When one Ar atom in Si32C16O48H32 model of organosilicate glass (SiCOH) in which one bridge in four is CH2 (at one cell's lowest site, centred 2.8 Å from the nearest atom of the undisturbed glass, closest contact Ar to H 2.83 Å, at rest) is calculated with r2SCAN+rVV10 (remark: the glass is a bond-switching model), the Bader charge of Ar is 0.00 e, the largest displacement of an atom of the glass is 0.04 Å and the strain energy of the glass is 0.00 eV.